Simulation summary

gaseous B(NH3) (name: ammineboron) was studied in binary-encounter-Bethe (BEB) theory on G0W0 levels//ωB97X-D3(BJ) (remark: not checked against measurements), where its electron-impact ionization rate coefficient (Maxwellian electrons, kT = 2 eV) equals 1.6e-15 m³/s, its electron-impact ionization rate coefficient (Maxwellian electrons, kT = 3 eV) equals 6.2e-15 m³/s, its electron-impact ionization rate coefficient (Maxwellian electrons, kT = 5 eV) equals 2.2e-14 m³/s and its electron-impact ionization rate coefficient (Maxwellian electrons, kT = 10 eV) equals 7e-14 m³/s. gaseous Hf(OiPr) (name: isopropoxohafnium) was studied in binary-encounter-Bethe (BEB) theory on Hartree-Fock orbitals with an ωB97M-V threshold (remark: not checked against measurements; its ionization threshold is unsure), where its electron-impact ionization rate coefficient (Maxwellian electrons, kT = 2 eV) equals 3.2e-15 m³/s and its electron-impact ionization rate coefficient (Maxwellian electrons, kT = 5 eV) equals 4.5e-14 m³/s. gaseous RuI2(CO)4 (name: tetracarbonyldiiodoruthenium) was studied in binary-encounter-Bethe (BEB) theory on G0W0 levels//ωB97X-D3(BJ) (remark: not checked against measurements), where its electron-impact ionization rate coefficient (Maxwellian electrons, kT = 2 eV) equals 1.6e-15 m³/s, its electron-impact ionization rate coefficient (Maxwellian electrons, kT = 3 eV) equals 1e-14 m³/s, its electron-impact ionization rate coefficient (Maxwellian electrons, kT = 5 eV) equals 5.2e-14 m³/s and its electron-impact ionization rate coefficient (Maxwellian electrons, kT = 10 eV) equals 2.2e-13 m³/s. gaseous SbO2Cl (name: chlorodioxoantimony) was studied in binary-encounter-Bethe (BEB) theory on G0W0 levels//ωB97X-D3(BJ) (remark: not checked against measurements), where its electron-impact ionization rate coefficient (Maxwellian electrons, kT = 2 eV) equals 1.3e-16 m³/s, its electron-impact ionization rate coefficient (Maxwellian electrons, kT = 3 eV) equals 1.4e-15 m³/s, its electron-impact ionization rate coefficient (Maxwellian electrons, kT = 5 eV) equals 1.1e-14 m³/s and its electron-impact ionization rate coefficient (Maxwellian electrons, kT = 10 eV) equals 6.4e-14 m³/s.